DFT results

AM05 gives Nb₃W₅ (space group R32) a ΔE_f of 0.08 eV/atom.
revTPSS predicts that Al₂InP₂Sb (space group P3m1) (remark: doubtful: it includes the strain energy of another functional's geometry) has a ΔE_f of -0.22 eV/atom.
DFT-PBEsol gives AuAg₂Ge (space group F4̄3m) a ΔE_f of 0.03 eV/atom.
SevenNet-0 (machine-learned potential) predicts that Nb3Ag (space group Cmmm) has a ΔE_f of 0.08 eV/atom.